{"compound": "lutetium nickel borocarbide", "space_group": "I4/mmm, No. 139", "method": "time-dependent LDA", "main EELS peak energy (TDDFT) [eV]": 21.2}
{"compound": "NaSrZn2H2", "space_group": "R3m, No. 160", "method": "DFT (r2SCAN)", "volume per atom [Å³ per atom]": 18.5}
{"compound": "Ra2SrCl6", "space_group": "I4/mmm, No. 139", "method": "r2SCAN+rVV10", "remark": "without LO-TO splitting", "highest-frequency Γ mode without LO–TO splitting [cm-1]": 207}
{"compound": "LiAlF4", "space_group": "I-4", "method": "hybrid DFT (HSE06)", "calculated Eg [eV]": 9.35}
{"compound": "kesterite-type CZGSe", "method": "r2SCAN+rVV10", "heat of formation [eV atom⁻¹]": -0.42}
{"compound": "Ca2RuBr6", "space_group": "P-31m, No. 162", "method": "DFT (r2SCAN)", "calculated smallest direct gap [eV]": 1.35}
{"compound": "Cd5Te4Cl2", "space_group": "R3m, No. 160", "method": "r2SCAN+rVV10", "remark": "or more", "highest hole effective mass in any crystal direction [m_0]": 50}
{"compound": "Na2Pt(BO3)2", "space_group": "R-3", "method": "DFT (r2SCAN)", "volume per atom [Å³ per atom]": 10.2}